DFT results

| formula | symmetry | case | functional | result |
|---|---|---|---|---|
| CdZn2Te3 | P3m1 | uniaxially strained by -2% along [1-100] | bond-order (force field) | E(ε) − E(0) 1.606 meV atom⁻¹; tension-positive uniaxial stress -0.774 GPa |
| WGeSi2O8 | C2/m | under uniaxial strain of +1% in the [010] direction, other dimensions fixed | GGA-PBE | E(ε) − E(0) 1.305 meV atom⁻¹; tension-positive uniaxial stress 4.390 GPa |
| ordered Sc0.8In0.2N | R-3m | (0001) in-plane biaxial strain of +1.6% | MACE-MPA-0 (machine-learned potential) | E(ε) − E(0) 8.233 meV atom⁻¹; average in-plane stress (tensile positive) 6.838 GPa |
| SnGeSe2 | Pmn21 | -0.75% biaxial strain in the (010) plane | DFT-LDA | E(ε) − E(0) 0.877 meV atom⁻¹; average in-plane stress (tensile positive) -0.790 GPa |
| beta-InSe | P63/mmc | +0.8% biaxial strain in the (0001) plane | PBE+D3(BJ) | E(ε) − E(0) 0.849 meV atom⁻¹; average in-plane stress (tensile positive) 0.577 GPa |
| ordered Cd0.5Hg0.5Te0.875Se0.125 | P3m1 | (10-10) in-plane biaxial strain of +1.6% | GGA-PBEsol | E(ε) − E(0) 2.927 meV atom⁻¹; average in-plane stress (tensile positive) 0.949 GPa |
| SiGe5N8 | Pm | -0.8% biaxial strain in the (001) plane | r²SCAN | E(ε) − E(0) 2.014 meV atom⁻¹; average in-plane stress (tensile positive) -3.149 GPa |
| boron nitride | P-6m2 | (0001) in-plane biaxial strain of +4.5% | DFT-LDA | E(ε) − E(0) 109.6 meV atom⁻¹; average in-plane stress (tensile positive) 42.67 GPa |
| cubic stannous telluride | - | (001) in-plane biaxial strain of -3% | GGA-PBEsol | E(ε) − E(0) 27.36 meV atom⁻¹; average in-plane stress (tensile positive) -5.098 GPa |
| SrCuSb | P63/mmc | -2% uniaxial strain along [0001] | revPBE | E(ε) − E(0) 2.653 meV atom⁻¹; tension-positive uniaxial stress -1.131 GPa |
| Co2NiSi6 | Immm | +1.5% uniaxial strain along [001], other dimensions held | GFN1-xTB (tight binding) | E(ε) − E(0) 2.014 meV atom⁻¹; tension-positive uniaxial stress 2.770 GPa |
| BaCdPF | P4/nmm | (001) in-plane biaxial strain of +4.5% | DFT-LDA | E(ε) − E(0) 23.74 meV atom⁻¹; average in-plane stress (tensile positive) 3.823 GPa |
| CoPd2Ni | P4/mmm | biaxially strained by +3% in the (110) plane, cell otherwise fixed | MACE-MPA-0 (machine-learned potential) | E(ε) − E(0) 27.11 meV atom⁻¹; average in-plane stress (tensile positive) 9.885 GPa |
| Sr3Hf2ZrO9 | P4/mmm | (001) in-plane biaxial strain of +1.5% | SevenNet-l3i5 (machine-learned potential) | E(ε) − E(0) 7.216 meV atom⁻¹; average in-plane stress (tensile positive) 5.193 GPa |
| Mg6SnZnSe8 | C2/m | biaxially strained by -3% in the (001) plane, cell otherwise fixed | GGA-PBE | E(ε) − E(0) 18.69 meV atom⁻¹; average in-plane stress (tensile positive) -4.878 GPa |
| L11 PtCu | - | (0001) in-plane biaxial strain of -0.5% | MEAM (force field) | E(ε) − E(0) 0.713 meV atom⁻¹; average in-plane stress (tensile positive) -1.679 GPa |
| TaNi3 | Pmmn | uniaxially strained by +1.5% along [001] | EAM (force field) | E(ε) − E(0) 1.490 meV atom⁻¹; tension-positive uniaxial stress 2.576 GPa |
| ordered Ga0.75Al0.25As | P3m1 | uniaxially strained by +2.4% along [0001] | SevenNet-0+D3(BJ) (machine-learned potential) | E(ε) − E(0) 4.103 meV atom⁻¹; tension-positive uniaxial stress 2.420 GPa |
| kesterite Cu2ZnSnSe4 | I-4 | -2.25% uniaxial strain along [001] | GGA-PBEsol | E(ε) − E(0) 1.382 meV atom⁻¹; tension-positive uniaxial stress -0.816 GPa |
| Cu2In2SnSb | P-4m2 | +3% biaxial strain in the (001) plane | SevenNet-0 (machine-learned potential) | E(ε) − E(0) 9.061 meV atom⁻¹; average in-plane stress (tensile positive) 2.022 GPa |
| TaNbCN | P3m1 | (0001) in-plane biaxial strain of -1.2% | PET-OMAD-S (machine-learned potential) | E(ε) − E(0) 2.979 meV atom⁻¹; average in-plane stress (tensile positive) -2.975 GPa |
| LaYTa2O8 | P2 | +2% biaxial strain in the (010) plane | MACE-MPA-0 (machine-learned potential) | E(ε) − E(0) 8.968 meV atom⁻¹; average in-plane stress (tensile positive) 5.223 GPa |
| InGaNAs | P3m1 | uniaxially strained by +2.4% along [0001] | PET-OMAD-S (machine-learned potential) | E(ε) − E(0) 5.074 meV atom⁻¹; tension-positive uniaxial stress 3.491 GPa |
| MgHgSe2 | R3m | +0.8% biaxial strain in the (0001) plane | MACE-MPA-0 (machine-learned potential) | E(ε) − E(0) 0.921 meV atom⁻¹; average in-plane stress (tensile positive) 0.628 GPa |